Relaxed structures from a DFT study of these cases:
- H2O adsorbed on a full inhibitor layer of octylphosphonic acid (bound by OctPO3H2 → PC8H18O3* + ½ H2; 5.4 per nm²) on bare Cu(111)
- the reaction C8H18O3P* + H2O → OctPO3H2 + OH* at a full inhibitor layer of octylphosphonic acid (bound by OctPO3H2 → PC8H18O3* + ½ H2; 5.4 per nm²) on bare Cu(111)

They can include metastable forms and reference structures, such as a clean host or a free molecule. Learned potentials proposed many of the starting structures, and made any amorphous part.

A slab (C64Cu108H144O24P8), relaxed in r2SCAN+rVV10 with the first 54 atoms held:
348
Lattice="13.0813 0 0 -6.5407 11.3288 0 0 0 35" pbc="T T F"
Cu 2.907 0 6
Cu 7.267 0 6
Cu 11.628 0 6
Cu 0.727 1.259 6
Cu 5.087 1.259 6
Cu 9.448 1.259 6
Cu -1.454 2.518 6
Cu 2.907 2.518 6
Cu 7.267 2.518 6
Cu 0.727 3.776 6
Cu 5.087 3.776 6
Cu 9.448 3.776 6
Cu -1.454 5.035 6
Cu 2.907 5.035 6
Cu 7.267 5.035 6
Cu -3.634 6.294 6
Cu 0.727 6.294 6
Cu 5.087 6.294 6
Cu -1.454 7.553 6
Cu 2.907 7.553 6
Cu 7.267 7.553 6
Cu -3.634 8.811 6
Cu 0.727 8.811 6
Cu 5.087 8.811 6
Cu -5.814 10.07 6
Cu -1.453 10.07 6
Cu 2.907 10.07 6
Cu 1.454 0 8.055
Cu 5.814 0 8.055
Cu 10.174 0 8.055
Cu -0.727 1.259 8.055
Cu 3.634 1.259 8.055
Cu 7.994 1.259 8.055
Cu 1.454 2.518 8.055
Cu 5.814 2.518 8.055
Cu 10.174 2.518 8.055
Cu -0.727 3.776 8.055
Cu 3.634 3.776 8.055
Cu 7.994 3.776 8.055
Cu -2.907 5.035 8.055
Cu 1.454 5.035 8.055
Cu 5.814 5.035 8.055
Cu -0.727 6.294 8.055
Cu 3.634 6.294 8.055
Cu 7.994 6.294 8.055
Cu -2.907 7.553 8.055
Cu 1.454 7.553 8.055
Cu 5.814 7.553 8.055
Cu -5.087 8.811 8.055
Cu -0.727 8.811 8.055
Cu 3.634 8.811 8.055
Cu -2.907 10.07 8.055
Cu 1.454 10.07 8.055
Cu 5.814 10.07 8.055
Cu 2.177 1.252 10.098
Cu -0.033 2.515 10.1
Cu 4.346 2.508 10.069
Cu 2.171 3.757 10.15
Cu 6.561 3.754 10.097
Cu 10.905 3.76 10.145
Cu 0 5.004 10.134
Cu 4.349 5.035 10.087
Cu 8.718 5.011 10.06
Cu -2.177 6.259 10.093
Cu 2.182 6.259 10.083
Cu 6.555 6.284 10.122
Cu -0.014 7.539 10.072
Cu 4.366 7.527 10.09
Cu 8.71 7.542 10.093
Cu -2.194 8.794 10.055
Cu 2.162 8.797 10.094
Cu 6.53 8.785 10.14
Cu -0.007 10.046 10.098
Cu -4.396 10.067 10.137
Cu 4.35 10.063 10.095
Cu -2.217 11.327 10.109
Cu 2.152 11.317 10.124
Cu 6.516 11.31 10.088
Cu 10.873 1.235 10.17
Cu 6.524 1.257 10.15
Cu 8.711 2.477 10.165
Cu 0.709 1.264 12.029
Cu 5.101 3.776 12.013
Cu 5.042 1.246 12.127
Cu 2.92 2.516 12.145
Cu 9.468 3.755 12.1
Cu 7.285 5.027 12.105
Cu 0.755 6.279 12.055
Cu 5.132 6.285 12.129
Cu 9.457 6.268 12.05
Cu 2.913 7.524 12.056
Cu -1.492 7.552 12.066
Cu -3.628 8.826 12.079
Cu 0.685 8.795 12.139
Cu 5.025 8.758 12.111
Cu 2.885 10.034 12.098
Cu -1.507 10.061 12.05
Cu 0.629 11.279 12.14
Cu 9.375 1.188 12.25
Cu 11.58 2.489 12.195
Cu 0.722 3.745 12.196
Cu 2.927 5.023 12.176
Cu -1.418 5.071 12.22
Cu 7.318 7.563 12.205
Cu 7.206 10.054 12.176
Cu -3.733 11.309 12.207
Cu 5.08 11.316 12.162
Cu 7.225 2.513 12.261
O 8.79 4.802 13.732
O 0.848 7.527 13.772
O 4.226 1.953 13.852
O -2.856 8.731 13.934
O 6.037 10.494 13.901
O 0.779 3.338 14.133
O 5.407 6.114 14.064
O 4.009 9.04 14.142
O 0.223 11.059 14.116
O 9.165 0.529 14.165
O 11.512 2.374 14.199
O 3.09 5.066 14.18
O 7.939 7.655 14.195
O 2.373 0.3 14.266
O 7.123 3.03 14.332
O -1.113 6.004 14.255
H -1.078 11.175 14.837
P 3.582 1.011 14.885
H 10.175 2.724 14.886
H 5.704 3.618 14.942
P 8.262 3.904 14.873
H 1.817 5.378 14.941
P 4.389 5.394 14.929
P 0.094 6.744 14.861
P -3.831 8.053 14.893
H 6.742 8.077 14.948
H 2.693 9.373 14.877
P 5.206 9.657 14.89
H 0.999 0.847 14.952
P -0.271 2.64 14.978
H -2.389 6.404 14.95
P 1.507 11.196 14.953
O 1.95 9.767 15.435
O -1.915 11.298 15.405
O 0.327 1.301 15.539
O 9.433 3.073 15.481
O 5.028 4.086 15.511
O 1.092 5.764 15.542
O -3.144 6.791 15.511
O 6.061 8.538 15.551
H -1.145 8.49 15.901
H 10.592 0.059 16.042
H 7.005 5.587 15.965
H -4.871 9.847 16.017
H 2.436 2.704 16.057
H 3.305 7.122 16.087
H 6.967 1.524 16.197
H -1.347 4.346 16.169
C -0.372 7.792 16.236
C 7.768 4.879 16.291
C -4.174 9.068 16.332
C 4.756 10.61 16.343
C 3.156 1.938 16.357
C 3.991 6.33 16.402
H 0.522 8.387 16.438
C 7.636 0.71 16.485
C -0.691 3.528 16.478
H 8.656 5.464 16.528
H 4.072 2.473 16.617
H -3.233 9.572 16.574
H 5.679 11.13 16.61
H 4.912 6.83 16.713
H 0.226 3.993 16.847
H 8.551 1.184 16.851
H 10.894 2.122 17.179
H 2.55 4.923 17.209
H 7.508 7.692 17.247
H -0.398 10.627 17.181
H 1.789 0.543 17.296
H 6.463 3.465 17.286
H -1.66 6.386 17.262
H 3.354 9.238 17.272
C 7.329 4.088 17.52
C -0.795 7.014 17.485
C -4.71 8.294 17.538
C 4.258 9.792 17.536
C 2.664 1.14 17.56
C -1.353 2.702 17.58
C 3.397 5.521 17.554
C 0.455 11.182 17.58
H 8.135 3.412 17.829
H 0.016 6.341 17.782
H 5.016 9.051 17.809
H 3.445 0.44 17.881
H 4.146 4.816 17.929
H -3.944 7.593 17.889
H 1.176 10.44 17.938
H -0.632 1.981 17.982
H 1.579 2.816 18.347
H 10.493 4.316 18.269
H 6.242 5.758 18.328
H 2.213 7.159 18.281
H -1.884 8.67 18.325
H 7.223 9.94 18.306
H 9.791 0.134 18.444
H 5.794 1.455 18.354
C -1.142 7.929 18.65
C 6.527 0.731 18.736
C 2.3 2.073 18.71
C -1.861 3.609 18.693
C 6.972 5.015 18.674
C 2.939 6.437 18.68
C -5.117 9.22 18.677
C 3.963 10.682 18.737
H -0.255 8.503 18.947
H 3.187 2.646 19.015
H 7.859 5.587 18.975
H 3.791 7.034 19.031
H -4.252 9.816 18.994
H 4.877 11.212 19.036
H 7.372 1.331 19.101
H -1.03 4.223 19.067
H 9.725 2.282 19.491
H 1.44 5.135 19.509
H -2.567 6.585 19.536
H -1.491 10.719 19.546
H 0.849 0.757 19.589
H 5.53 3.69 19.556
H 6.498 7.917 19.561
H 2.508 9.361 19.611
C -1.687 7.163 19.848
C 1.709 1.357 19.914
C 10.582 2.865 19.855
C 6.401 4.277 19.875
C 2.322 5.693 19.853
C 7.388 8.477 19.875
C 3.398 9.919 19.928
C -0.63 11.299 19.901
H 7.135 3.547 20.24
H 3.03 4.937 20.218
H -0.946 6.422 20.175
H 8.11 7.723 20.217
H 2.439 0.641 20.314
H 11.294 2.132 20.256
H 4.123 9.163 20.258
H 0.092 10.564 20.284
H 4.752 1.621 20.645
H 0.554 3.032 20.608
H 9.409 4.519 20.578
H 5.276 5.942 20.64
H 1.22 7.368 20.637
H -2.785 8.81 20.683
H 6.311 10.149 20.693
H 8.866 0.259 20.751
C 5.47 0.888 21.035
C 1.267 2.304 21.02
C 10.128 3.79 20.976
C 5.995 5.2 21.013
C 1.93 6.612 21.001
C -2.06 8.057 21.02
C 7.027 9.392 21.037
C 3.034 10.823 21.096
H -2.095 4.38 21.324
H 6.869 5.774 21.347
H 2.815 7.172 21.33
H -1.175 8.62 21.344
H 10.466 0.044 21.425
H 6.332 1.473 21.382
H 2.128 2.893 21.364
H -5.162 9.948 21.351
H 8.631 2.491 21.819
H -0.232 1.011 21.86
H 4.504 3.903 21.865
H 0.429 5.333 21.866
H -3.535 6.749 21.887
H 5.54 8.113 21.929
H 1.541 9.528 21.949
H -2.557 10.907 21.879
C 4.849 0.16 22.219
C 0.63 1.595 22.207
C 9.506 3.061 22.158
C 5.387 4.464 22.199
C 1.325 5.88 22.189
C -2.641 7.3 22.207
C 6.442 8.659 22.237
C 2.428 10.084 22.281
H 10.216 2.317 22.54
H 2.03 5.115 22.54
H -1.924 6.538 22.539
H 1.339 0.865 22.618
H 6.098 3.711 22.561
H 7.152 7.893 22.578
H 3.137 9.326 22.642
H -0.976 10.757 22.615
H 3.705 1.832 22.928
H -0.52 3.274 22.891
H 8.387 4.736 22.902
H 4.296 6.141 22.976
H 0.268 7.57 22.985
H -3.702 8.972 23.03
H 5.403 10.354 23.044
H 7.885 0.437 23.052
C 4.415 1.102 23.335
C 0.184 2.545 23.31
C 9.096 3.994 23.289
C 4.998 5.385 23.346
C 0.966 6.804 23.345
C -2.997 8.207 23.376
C 6.101 9.585 23.396
C 2.043 11.008 23.427
H 9.973 4.563 23.618
H 5.282 1.683 23.669
H 1.047 3.127 23.652
H 5.884 5.938 23.679
H 1.865 7.345 23.663
H -2.1 8.751 23.695
H 7.005 10.123 23.704
H 9.472 0.231 23.758
H 11.744 1.268 24.184
H 7.593 2.705 24.181
H 3.488 4.096 24.224
H -0.541 5.527 24.245
H -3.636 11.151 24.225
H 8.584 6.922 24.277
H 4.588 8.332 24.321
H 0.52 9.741 24.313
C 3.789 0.391 24.526
C -0.456 1.837 24.495
C 8.481 3.27 24.479
C 4.382 4.649 24.528
C 0.359 6.076 24.536
C -3.593 7.465 24.564
C 5.502 8.865 24.596
C 1.421 10.284 24.612
H 9.189 2.559 24.913
H 5.085 3.926 24.949
H 0.241 1.132 24.955
H 1.063 5.35 24.952
H -2.887 6.733 24.965
H 6.201 8.128 25.001
H 2.116 9.554 25.036
H -2.048 11.015 24.977
H 3.483 1.1 25.298
H -0.772 2.547 25.263
H 8.184 3.969 25.263
H 4.093 5.339 25.324
H 0.084 6.771 25.332
H -3.857 8.151 25.372
H 5.253 9.564 25.397
H 1.143 10.981 25.406

A slab (C56Cu108H127O22P7), relaxed in r2SCAN+rVV10 with the first 54 atoms held:
320
Lattice="13.0813 0 0 -6.5407 11.3288 0 0 0 35" pbc="T T F"
Cu 2.907 0 6
Cu 7.267 0 6
Cu 11.628 0 6
Cu 0.727 1.259 6
Cu 5.087 1.259 6
Cu 9.448 1.259 6
Cu -1.454 2.518 6
Cu 2.907 2.518 6
Cu 7.267 2.518 6
Cu 0.727 3.776 6
Cu 5.087 3.776 6
Cu 9.448 3.776 6
Cu -1.454 5.035 6
Cu 2.907 5.035 6
Cu 7.267 5.035 6
Cu -3.634 6.294 6
Cu 0.727 6.294 6
Cu 5.087 6.294 6
Cu -1.454 7.553 6
Cu 2.907 7.553 6
Cu 7.267 7.553 6
Cu -3.634 8.811 6
Cu 0.727 8.811 6
Cu 5.087 8.811 6
Cu -5.814 10.07 6
Cu -1.453 10.07 6
Cu 2.907 10.07 6
Cu 1.454 0 8.055
Cu 5.814 0 8.055
Cu 10.174 0 8.055
Cu -0.727 1.259 8.055
Cu 3.634 1.259 8.055
Cu 7.994 1.259 8.055
Cu 1.454 2.518 8.055
Cu 5.814 2.518 8.055
Cu 10.174 2.518 8.055
Cu -0.727 3.776 8.055
Cu 3.634 3.776 8.055
Cu 7.994 3.776 8.055
Cu -2.907 5.035 8.055
Cu 1.454 5.035 8.055
Cu 5.814 5.035 8.055
Cu -0.727 6.294 8.055
Cu 3.634 6.294 8.055
Cu 7.994 6.294 8.055
Cu -2.907 7.553 8.055
Cu 1.454 7.553 8.055
Cu 5.814 7.553 8.055
Cu -5.087 8.811 8.055
Cu -0.727 8.811 8.055
Cu 3.634 8.811 8.055
Cu -2.907 10.07 8.055
Cu 1.454 10.07 8.055
Cu 5.814 10.07 8.055
Cu 2.174 1.248 10.138
Cu 6.527 1.25 10.087
Cu -0.035 2.499 10.128
Cu 4.334 2.476 10.129
Cu 8.713 2.494 10.08
Cu -2.174 3.765 10.11
Cu 6.541 3.76 10.105
Cu -0.016 5.011 10.076
Cu 4.329 5.027 10.097
Cu 8.697 5.033 10.107
Cu 2.167 6.266 10.079
Cu 6.528 6.263 10.104
Cu -0.022 7.543 10.104
Cu 4.349 7.537 10.054
Cu 8.728 7.519 10.092
Cu -2.176 8.782 10.106
Cu 2.172 8.818 10.11
Cu 6.542 8.804 10.086
Cu -0.021 10.04 10.094
Cu -4.377 10.066 10.09
Cu 4.341 10.072 10.097
Cu -2.187 11.314 10.114
Cu 2.171 11.304 10.136
Cu 6.54 11.302 10.106
Cu 10.88 1.256 10.151
Cu 2.169 3.752 10.156
Cu -2.185 6.272 10.171
Cu 9.44 3.783 12.037
Cu 0.719 6.282 12.039
Cu 2.897 7.54 12.047
Cu -3.641 8.766 12.043
Cu 5.077 8.776 12.037
Cu 2.867 0.015 12.127
Cu 0.705 1.26 12.116
Cu 7.254 2.554 12.109
Cu 0.711 3.744 12.131
Cu 5.052 3.766 12.059
Cu 5.091 6.293 12.084
Cu 7.273 7.536 12.072
Cu 0.739 8.779 12.13
Cu -1.489 10.03 12.125
Cu 0.679 11.253 12.065
Cu 5.099 11.324 12.1
Cu 9.374 1.237 12.175
Cu 5.092 1.276 12.172
Cu -1.452 5.028 12.178
Cu 2.878 5.038 12.183
Cu 7.221 5.012 12.194
Cu 9.423 6.266 12.201
Cu -1.464 7.536 12.24
Cu 2.941 10.046 12.232
Cu 7.248 10.026 12.178
Cu 2.901 2.506 12.254
Cu 11.525 2.483 12.252
O 6.075 0.424 13.832
O -0.16 4.595 13.751
O -3.148 10.399 13.816
O 8.161 1.845 13.851
O 12.097 0.006 13.991
O 4.888 6.878 13.955
O 0.877 8.82 14.066
O 7.709 9.233 14.112
O 11.145 2.902 14.245
O 7.153 4.824 14.233
O 2.673 5.591 14.17
O 9.384 6.027 14.15
O 3.335 10.094 14.249
O 2.912 2.449 14.284
O -1.358 7.635 14.269
H 1.959 2.537 14.632
H 3.422 3.198 14.632
P 7.184 1.024 14.715
P -0.616 3.506 14.801
H 5.763 4.679 14.792
P 4.012 5.978 14.806
P -4.117 9.767 14.824
H 1.317 6.28 14.9
H 6.309 9.131 14.894
P 4.661 10.515 14.901
H 2.073 10.693 14.941
H 9.787 3.536 15.047
P 8.409 5.252 15.01
P -0.046 8.022 14.966
H -2.676 8.129 15.016
O 0.479 2.501 15.053
O 4.78 4.615 15.083
O 5.442 9.234 15.383
O 0.714 6.764 15.524
O 1.41 11.236 15.483
H 5.767 2.682 15.609
O 9.114 3.991 15.636
O -3.372 8.612 15.569
H 1.271 0.312 15.697
C 6.511 2.012 16.04
H -1.708 5.195 16.036
H 7.315 7.058 16.011
H 10.207 0.925 16.114
H 3.119 7.654 16.145
C -4.573 10.91 16.126
H -1.051 9.76 16.171
C -1.01 4.4 16.318
H 2.877 0.134 16.39
C 10.841 0.081 16.399
H 7.343 2.631 16.39
C 7.914 6.238 16.427
C 3.713 6.762 16.376
C -0.419 8.918 16.467
H -0.092 4.903 16.628
H 4.675 7.125 16.746
H 11.787 0.501 16.754
H 8.826 6.702 16.815
H 0.52 9.35 16.823
H 5.016 0.684 16.858
H 2.147 5.382 16.949
H 2.778 10.014 17.039
H 10.722 2.899 17.12
H 6.999 9.685 17.069
C 5.906 1.223 17.201
H 6.246 5.06 17.163
H -1.932 7.528 17.161
C 3.002 5.888 17.405
C -5.172 10.219 17.357
H 6.615 0.466 17.549
C -1.571 3.568 17.472
C 7.158 5.529 17.549
C 3.627 10.553 17.47
C -1.089 8.094 17.566
H -4.476 9.461 17.731
H 3.679 5.1 17.753
H 4.325 9.787 17.825
H -0.779 2.931 17.885
H 4.847 2.918 18.003
H 7.775 4.718 17.954
H -0.381 7.356 17.957
H 0.421 0.685 18.093
H -2.882 5.14 18.102
H 9.027 0.865 18.234
H 1.904 7.549 18.18
H 6.215 7.337 18.257
H -2.227 9.775 18.259
C 5.539 2.144 18.359
C -5.511 11.189 18.484
C 9.678 0.074 18.629
C -2.15 4.464 18.563
C 2.524 6.733 18.574
H 6.441 2.674 18.694
C 6.794 6.5 18.67
C -1.585 8.994 18.688
H 1.949 0.324 18.865
H -1.361 5.111 18.969
H 10.53 0.588 19.093
H 0.864 5.487 19.134
H 7.712 6.951 19.071
H 3.386 7.216 19.052
H -0.733 9.523 19.137
H 4.008 0.894 19.204
H 1.496 10.148 19.226
H 5.907 10.055 19.232
H 9.458 3.077 19.287
H -3.227 7.765 19.325
H 5.107 5.377 19.395
C 4.917 1.41 19.537
C 1.729 5.964 19.615
C 6.83 10.499 19.624
C 10.255 3.71 19.699
C 2.378 10.615 19.685
C 6.01 5.85 19.802
C -2.352 8.256 19.772
H 5.598 0.621 19.882
H 2.337 5.144 20.02
H 7.43 9.656 19.992
H 2.998 9.785 20.05
H 10.97 3.023 20.172
H 6.602 5.032 20.234
H -1.733 7.447 20.181
H 3.942 3.152 20.342
H 8.989 5.352 20.271
H 0.646 7.676 20.329
H 12.471 0.961 20.414
H 7.874 0.988 20.475
H 5.045 7.657 20.474
H -3.399 9.996 20.485
C 4.578 2.331 20.701
C 1.256 6.863 20.747
C 13.023 0.088 20.787
C 9.665 4.636 20.756
C 8.488 0.159 20.853
C 5.611 6.82 20.905
C -2.801 9.174 20.9
H 5.498 2.807 21.069
H 0.863 0.485 21.232
H -2.615 5.242 21.199
H 2.125 7.353 21.206
H 9.375 0.627 21.3
H 6.512 7.271 21.342
H 8.099 3.318 21.425
H -0.403 5.641 21.368
H -1.92 9.65 21.35
H 4.726 10.348 21.42
H 2.954 1.161 21.481
H -4.486 8 21.535
H 0.279 10.284 21.489
H 3.885 5.72 21.567
C 0.462 6.14 21.824
C 3.879 1.621 21.851
C 8.913 3.911 21.864
C 1.176 10.741 21.929
C 5.66 10.72 21.863
C 4.789 6.161 22.005
C -3.596 8.463 21.982
H 4.502 0.789 22.204
H 6.197 9.829 22.213
H 9.58 3.185 22.349
H 1.076 5.337 22.254
H 1.782 9.902 22.299
H 5.354 5.321 22.427
H 7.698 5.591 22.416
H -3.004 7.632 22.388
H -0.641 7.855 22.493
H 6.696 1.128 22.714
H 11.336 1.171 22.7
H 2.92 3.364 22.664
H 3.82 7.948 22.71
H -4.617 10.207 22.709
C 8.34 4.855 22.913
C -0.013 7.071 22.931
C 3.552 2.541 23.019
C 7.311 0.304 23.094
C 11.872 0.281 23.053
C 4.393 7.111 23.127
C -4.02 9.384 23.118
H 4.476 3.009 23.379
H 9.154 5.43 23.367
H 0.852 7.588 23.362
H -0.277 0.648 23.497
H 8.207 0.772 23.518
H 6.733 3.555 23.565
H -1.639 5.812 23.616
H 5.296 7.556 23.559
H -3.13 9.851 23.553
H 3.568 10.521 23.692
H 1.932 1.355 23.833
H 2.675 5.983 23.818
H 7.388 8.182 23.785
H -0.882 10.407 23.776
C 7.553 4.134 23.998
C -0.778 6.345 24.028
C 4.506 10.893 24.113
C 2.864 1.817 24.167
C 3.59 6.422 24.222
C -4.804 8.662 24.203
C 0.017 10.881 24.181
H 8.189 3.434 24.546
H -0.144 5.606 24.524
H 5.049 10.032 24.511
H 3.5 1.02 24.562
H 0.636 10.088 24.609
H 7.125 4.834 24.719
H 4.168 5.612 24.676
H -4.2 7.878 24.667
H -1.146 7.036 24.791
H 10.8 0.221 24.949
H 6.25 0.213 24.994
H 2.626 2.495 24.989
H 3.306 7.117 25.015
H -5.132 9.345 24.99
